At the DFT-PBEsol level, a film, in (10-10) orientation, of NbMnAs₂ (thickness ≈ 9 Å, Bi substituted for the outermost As) shows an electron work function of 4.49 eV.